Computed values

When the initial uptake of HfCl4 after the inhibitor 1,3-dimethylimidazol-2-ylidene (100 Pa; a full layer wherever it stays) on bare W(110) versus amorphous SiO2 with 4.1 OH per nm² (precursor at 10 Pa) is calculated with transition-state theory on optB88-vdW//r²SCAN+rVV10 (no better than guessing on published processes) (remark: r2SCAN+rVV10 missed its lab check on sticking probabilities; first steps on ideal surfaces, not a film's selectivity; one patch of a glass that a learned potential made; the limits are for a further step that takes 1 s or no time; the slab has a lower form; this approach missed its lab check on selectivity; uptake on SiO2 may be too high; uptake on W(110) is rough), the log10 uptake-rate ratio, W(110) over SiO₂, at 150 °C (lower bound) is -15.5, the log10 uptake-rate ratio, W(110) over SiO₂, at 250 °C (lower bound) is -15.9, the log10 uptake-rate ratio, W(110) over SiO₂, at 350 °C (lower bound) is -16.2, the log10(uptake rate on W(110) / uptake rate on SiO₂) at 150 °C, upper limit is -5.6, the log10(uptake rate on W(110) / uptake rate on SiO₂) at 250 °C, upper limit is -5.4 and the log10(uptake rate on W(110) / uptake rate on SiO₂) at 350 °C, upper limit is -5.2.